First-principles data

Crystal; Symmetry; System; Functional; Remark; Theoretical band gap [eV]
ZnTi2Te4; No. 12; -; vdW-DF-C09; -; 0.00
Mn3Co4Ge; No. 69; -; GGA-PBEsol; doubtful: it relaxed to a cell whose proportions differ from the given one's by over 8%; 0.00
Al2TaNbO8; No. 3; -; DD-RSH-CAM; -; 5.94
ilmenite-type ZnGeO3; R-3; +4.5% shear strain between [1-100] and [0001]; SOGGA11-X; -; 6.55